| Compound | Space group | System | Theory | Remark | Result |
|---|---|---|---|---|---|
| Hf2ZrS5Se | P3m1 | +1.5% biaxial strain in the (0001) plane, other dimensions held | PBE+D3(BJ) | - | hole eff. mass (directional harmonic avg.) 0.318 mₑ; strain energy per atom 4.623 meV per atom; half-trace of the in-plane stress tensor (compression negative) 2.336 GPa |
| AgMo | Cmmm | ε_[100] = -1.5%, uniaxial | PET-OMAD-S (machine-learned potential) | - | V/N 15.7 Å³/atom |
| BaGaLiP2 | I-4m2 | ε_[001] = +1%, uniaxial | DFT-PBEsol | - | average transverse strain -0.215 % |
| PtNiAl2 | P4/mmm | - | DFT-PBEsol | - | average DOS within approximately ±0.2 eV of the Fermi level 0.381 states/eV per atom; average Fermi velocity 7.586 10⁵ m/s |
| ordered Cd0.5Zn0.5Se | P-4m2 | - | r2SCAN+rVV10 | - | hole eff. mass (directional harmonic avg.) 0.248 mₑ |
| ordered WS0.5Se1.5 | P3m1 | ε_[1-100] = +1.5%, uniaxial | r2SCAN+D3(BJ) | - | average transverse strain -0.265 % |
| Si2Sn | Cm | - | DFT-PBEsol | - | shortest center-to-vertex distance in the Si coordination polyhedron 2.330 Å; distance from Si to its farthest first-shell neighbor 2.594 Å |
| CrO6Sr2Ti | Fm-3m | - | DFT-PBEsol | - | average DOS within approximately ±0.2 eV of the Fermi level 0.351 states/eV per atom; DOS spin polarization near EF 99.98 %; highest spin magnetic moment among all atomic sites 1.813 Bohr magnetons |
| Li2S4SnSr | I-42m | pressure: 1 GPa | DFT-PBEsol | - | relative volume variation -2.320 % |
| AlGaInSb3 | P3m1 | - | DFT-PBE | - | V/N 32.2 Å³/atom |
| NbMo2TaS8 | P-6m2 | - | PBE+D3(BJ) | doubtful | average DOS within approximately ±0.4 eV of the Fermi level 0.344 states/eV per atom |
| AsBGaN | P-6m2 | - | r2SCAN+D4 | - | formation enthalpy 0.08 eV per atom |